* Cu self-adatom on Cu(111) in the presence of 0.25 ML O: transition-state theory on r2SCAN+rVV10 (remark: not checked against measurements; the added element's arrangement is assumed) hop frequency per pathway in the easiest direction at 25 °C 0.00014 s⁻¹, hop frequency per pathway in the easiest direction at 100 °C 0.33 s⁻¹, hop frequency per pathway in the easiest direction at 250 °C 2300 s⁻¹, hop frequency per pathway in the easiest direction at 400 °C 310000 s⁻¹
* single Ru adatom on Ru(0001) with 25% of the surface-layer atoms replaced by Mg: transition-state theory on r2SCAN+rVV10 with PBEsol's prefactor (remark: not checked against measurements; the slab's magnetism may be an artefact; the added element's arrangement is assumed) hop frequency per pathway in the easiest direction at 25 °C 3.4e-17 s⁻¹, hop frequency per pathway in the easiest direction at 100 °C 2.4e-11 s⁻¹, hop frequency per pathway in the easiest direction at 250 °C 0.00011 s⁻¹, hop frequency per pathway in the easiest direction at 400 °C 0.55 s⁻¹